{"compound": "HfZr2TiO8", "space_group": "P-42m", "system": "+1% biaxial strain in the (100) plane, other dimensions held", "method": "r2SCAN meta-GGA", "mean nearest-neighbor separation [angstrom]": 2.004, "minimum first-shell coordination distance d_min of Zr [angstrom]": 2.101, "longest Zr bond length in the first coordination shell [angstrom]": 2.369}
{"compound": "Cu2HgSiSTe2Se", "space_group": "Cm", "system": "+3.6% shear strain between [001] and [010]", "method": "r2SCAN meta-GGA", "mean nearest-neighbor separation [angstrom]": 2.373, "minimum first-shell coordination distance d_min of S [angstrom]": 2.138, "longest S bond length in the first coordination shell [angstrom]": 2.301}
{"compound": "orthorhombic Sc₄Se₃SCl₄", "space_group": "Fmm2", "system": "+2% (001) biaxial strain, out-of-plane dimension fixed", "method": "r²SCAN+D3(BJ)", "mean nearest-neighbor separation [angstrom]": 2.568, "minimum first-shell coordination distance d_min of S [angstrom]": 2.594, "longest S bond length in the first coordination shell [angstrom]": 2.647}
{"compound": "trigonal BaLuO₆Br", "space_group": "P312", "system": "same cell size and shape as BaLuO₆I", "method": "r2SCAN meta-GGA", "mean nearest-neighbor separation [angstrom]": 1.966, "average nearest-neighbor distance at the 6-coordinate Br site [angstrom]": 1.814}
{"compound": "Sn2ClF5", "space_group": "I4mm", "system": "on the lattice of Pb2ClF5", "method": "DFT (PBEsol)", "mean nearest-neighbor separation [angstrom]": 2.112, "average nearest-neighbor distance at the 5-coordinate Sn site [angstrom]": 2.244}
{"compound": "orthorhombic LaMn₂Ge₂N", "space_group": "Cmmm", "system": "+2% (001) biaxial strain, out-of-plane dimension fixed", "method": "DFT (PBEsol)", "mean nearest-neighbor separation [angstrom]": 2.317, "minimum first-shell coordination distance d_min of La [angstrom]": 2.758, "longest La bond length in the first coordination shell [angstrom]": 3.429}
{"compound": "Te4Sb3AsBr4", "space_group": "Cm", "system": "on the lattice of Te4Sb3AsI4", "method": "rVV10", "mean nearest-neighbor separation [angstrom]": 2.941, "average nearest-neighbor distance at the 3-coordinate Br site [angstrom]": 3.140}
{"compound": "cubic La₇Al", "space_group": "Fm-3m", "system": "same cell size and shape as La₇In", "method": "r2SCAN meta-GGA", "mean nearest-neighbor separation [angstrom]": 3.641, "average nearest-neighbor distance at the 12-coordinate Al site [angstrom]": 3.641}